{"formula": "FeNi2", "sg": "Cmmm", "xc": "r2SCAN meta-GGA", "mean atomic volume [A^3/atom]": 10.9}
{"formula": "YSc4O", "sg": "Cmcm", "xc": "r2SCAN+rVV10", "highest zero-field quadrupole resonance frequency of scandium-45 [MHz]": 3.90}
{"formula": "Cs16Pb4Hf3O12", "sg": "P-43n", "xc": "HSE06 hybrid DFT", "computed Eg^dir [eV]": 2.33, "computed band gap in the presence of spin-orbit coupling [eV]": 2.05, "mass density [g/cc]": 5.66, "ΔE vs. competing phases [meV per atom]": 70}
{"formula": "TiMn", "sg": "Pm-3m", "xc": "r2SCAN meta-GGA", "bulk elastic modulus [GPa]": 92}
{"formula": "(110)-oriented BeAlCrSe4 surface", "sg": "Imma", "xc": "r2SCAN meta-GGA", "surface energy per unit area [J/m²]": 0.58}
{"formula": "TlSe", "sg": "R-3m", "xc": "HSE06 with spin-orbit coupling", "bandgap calculated using HSE06 with SOC [eV]": 0.14, "E_inv (HSE06, negative for inverted bands) [eV]": -0.62, "topologically nontrivial band gap calculated with HSE06 [eV]": 0.14}
{"formula": "Be5Si2N6", "sg": "C222", "case": "temperature: 300", "xc": "HSE06 hybrid DFT", "phonon thermal conductivity in the direction of highest conductivity at 300 K from HSE06 Boltzmann transport calculations [W/m-K]": 121.22, "orientation-averaged phonon thermal conductivity at 300 K excluding phonon-isotope scattering (BTE with the HSE06 hybrid functional) [W/m-K]": 112.04, "four-phonon scattering rate normalized to the total rate for heat-carrying phonons at 300 K (BTE at the HSE06 level) [%]": 1.8, "cutoff MFP giving half of the total lattice thermal conductivity at 300 K by the BTE with the HSE06 hybrid functional [nm]": 136.7, "BTE-calculated a-axis lattice thermal conductivity κL at T = 300 K at the HSE06 level [W/m-K]": 121.22, "b-axis lattice thermal conductivity at 300 K (HSE06, phonon BTE) [W/m-K]": 101.52}
{"formula": "delafossite CuCoO2", "case": "element: O, hole: whole", "xc": "HSE06, with a whole hole", "energy of the first inflection in the oxygen K-edge XANES calculated with HSE06 [eV]": 531.0, "energy of the first absorption maximum at the oxygen K edge calculated with HSE06 [eV]": 531.5, "X-ray absorption cross-section at the first maximum of the oxygen K edge calculated with HSE06 [Mb]": 1.509, "HSE06 O K-edge XANES main peak position [eV]": 531.5}
{"formula": "Se2S", "sg": "P2/c", "case": "temperature: 600, bands: hse06, carriers: holes, doping: 19", "xc": "strained cells' levels (r2SCAN, without spin-orbit coupling)", "deformation potential E_def of the valence band [eV]": 1.2}
{"formula": "TiMo4N3", "sg": "P2_1/m", "xc": "r2SCAN meta-GGA", "formation energy [eV atom⁻¹]": -0.71}
{"formula": "In4S3", "sg": "Pnma", "xc": "r2SCAN meta-GGA", "bulk elastic modulus [GPa]": 22}
{"formula": "Zr3S2", "sg": "P6_3/mmc", "xc": "r2SCAN meta-GGA", "mean atomic volume [A^3/atom]": 19.4}